First-principles data

hybrid DFT (HSE06) gives a Sr2ScBiO6(11-20) slab in R-3, rhombohedral (5.8 Å film) a theoretical E_g^dir of 3.088 eV.